Computed values

compound & symmetry & functional & computed smallest direct gap [eV] \\
\hline
Ga2Te3 & Cc & PBEsol+D3 & 0.673 \\